Ca₂IrO₄ [Cmmm, No. 65]
functional: AM05
electronic DOS in a window of about ±0.4 eV centered on the Fermi energy: 0.423 states/eV per atom

HfTaPd₆ [P6₃/mmc, No. 194], Cᵢ⁰ center, vs. pure elements, 32 atoms/cell
functional: r2SCAN+D3(BJ)
E_form: 2.13 eV

Ba₂ZrGeO₆ [Fm3̄m, No. 225], Ga_Ge center, substituted fraction x = 1/4
functional: DFT-LDA
remark: doubtful
M_tot per cell: 0.328 Bohr magnetons
largest on-site spin moment: 0.025 Bohr magnetons

ilmenite-type zinc metagermanate [R3̄, No. 148], Cr_Zn center, substituted fraction x = 1/8
functional: DFT (PBEsol)
remark: doubtful: the moment doesn't fit the electron count, so bands are partly filled on this k-mesh
calculated largest spacing between adjacent energy levels near the Fermi level: 1.540 eV
calculated HOMO-LUMO gap: 0.000 eV

D019 WIr₃
functional: MS0
electronic DOS in a window of about ±0.4 eV centered on the Fermi energy: 0.521 states/eV per atom

Ba2MgAs2 [Cmc21]
functional: DFT (PBEsol)
minimum optical phonon frequency ω_min at the Γ point (imaginary modes negative): 58.47 cm^-1

Ba9Ga4 [I4/m]
functional: r2SCAN meta-GGA
formation enthalpy: -0.28 eV/atom

Y₃PdAg₂ (110) surface [P4/mmm, No. 123], 5.0 Å thick film
functional: HSEsol
remark: doubtful: it includes the strain energy of another functional's geometry
surface formation energy: 1.07 J/m2

ScZrGa₄ (010) surface [Imm2, No. 44], 6.6 Å thick film
functional: rev-vdW-DF2
remark: doubtful: it includes the strain energy of another functional's geometry
surface formation energy: 1.65 J/m2

IrRh2Ni2Al5 [P4/mmm]
functional: DFT (PBEsol)
volume per atom: 12.7 Å^3/atom

Ca₃Ga₂O₆ [I4/mmm, No. 139]
functional: r2SCAN meta-GGA
calculated largest spacing between adjacent energy levels near the Fermi level: 2.236 eV
calculated HOMO-LUMO gap: 2.236 eV

RuCo₂Ag (112̄0) surface [P3m1, No. 156], 6.6 Å thick film
functional: DFT-LDA
magnetic moment per atom: 0.86 μB per atom

Mg₂Pd₈Zn [Cmmm, No. 65], Cd_Mg center, substituted fraction x = 1/6
functional: HSE06 hybrid DFT
electronic DOS in a window of about ±0.4 eV centered on the Fermi energy: 0.527 states/eV per atom

MgNi6Ge6 [P6/mmm], (10-11) surface, 7.6 Å film
functional: HISS
calculated VBM–CBM gap: 0.00 eV

W₂Mo (001) surface [Cmcm, No. 63], 8.9 Å thick film
functional: DFT-LDA
remark: doubtful: it includes the strain energy of another functional's geometry
surface formation energy: 3.71 J/m2

SrMg₆Sn₂ [P4/mmm, No. 123], Sb_Sn center, substituted fraction x = 1/8
functional: r2SCAN meta-GGA
length of lattice vector a: 4.627 Å
lattice parameter c: 10.84 Å
average distance from the dopant site to its 5 nearest neighbors: 2.960 Å
volumetric strain based on volume per atom: 0.113 %

CsRb₂IrO₄ [I4̄m2, No. 119], N_O center, substituted fraction x = 1/16
functional: r2SCAN+rVV10
ΔE_sub: 3.19 eV

nickelous oxide [R3̄m, No. 166], Mn_Ni center, substituted fraction x = 1/14
functional: PBEsol+DMFT
largest long-lived d-shell local moment in the paramagnetic state: 4.774 Bohr magnetons
largest instantaneous d-electron local moment: 4.796 Bohr magnetons

AgCu2Al4 [R-3m], neutral Ag vacancy, 28-atom cell, from the pure elements
functional: DFT-LDA
remark: doubtful: it includes the strain energy of another functional's geometry
E_form: 1.19 eV

Fr₂Zn₂Te₃ (010) surface [C2/m, No. 12], 4.5 Å thick film
functional: mBEEF
remark: doubtful: the cells may differ in a second way, such as a distortion that only some of them made, so their differences needn't come from the stated change
ionisation energy: 4.64 eV

TaNbNi2Al4 [Cm], Sn substituting for Ta, 1 in 4
functional: r2SCAN+SOC
remark: doubtful: it includes the strain energy of another functional's geometry
ΔE_sub: 0.99 eV

Au₄InSn₂ [Pbam, No. 55]
functional: HSE06 hybrid DFT
electronic DOS in a window of about ±0.4 eV centered on the Fermi energy: 0.300 states/eV per atom

MgCu₄In [F4̄3m, No. 216], Ag_Cu center, substituted fraction x = 1/16
functional: DFT (PBEsol)
ΔE_sub: 0.31 eV

CuBC4N4 [P-43m], Br substituting for N, 1 in 16
functional: DFT (PBEsol)
remark: doubtful
calculated largest spacing between adjacent energy levels near the Fermi level: 1.711 eV

Ag₄Cu₃ (001) surface [C2/m, No. 12], 15.1 Å thick film
functional: EAM (force field)
surface formation energy: 1.00 J/m2

BaZnPb [P6₃/mmc, No. 194], Cd_Zn center, substituted fraction x = 1/8
functional: HSE06 hybrid DFT
remark: doubtful: it includes the strain energy of another functional's geometry
ΔE_sub: -0.04 eV

Hf3SSeTe4 [P3m1], neutral Hf vacancy (next to 3 S), 36-atom cell
functional: rev-vdW-DF2
remark: doubtful: the cell, or its vacuum, may be too small for this result
electronic DOS in a window of about ±0.4 eV centered on the Fermi energy: 0.246 states/eV per atom

CsAgBr2, (100) film, about 10 Å thick, with Li for the outermost Ag
functional: HSEsol
calculated VBM–CBM gap: 3.96 eV

CuZnF5 [C2/c], neutral F vacancy (site 1 of 3), 28-atom cell
functional: r2SCAN+D4
remark: not the ground state
M_tot per cell: 5 Bohr magnetons
largest on-site spin moment: 1.197 Bohr magnetons

Li6AgPdGa4Al6 [P-62m]
functional: r2SCAN+rVV10
calculated VBM–CBM gap: 0.00 eV

ZrPdAs [P63/mmc], Ti substituting for Zr (site 1 of 2), 1 in 16
functional: HSE06 hybrid DFT
remark: doubtful
M_tot per cell: 2 Bohr magnetons

Ir8Rh, (100) film, about 8 Å thick ({110} on the underlying cubic axes), with Co for the outermost Ir
functional: PBEsol+DMFT
largest long-lived d-shell local moment in the paramagnetic state: 1.293 Bohr magnetons
largest instantaneous d-electron local moment: 1.812 Bohr magnetons
effective mass enhancement: 2.273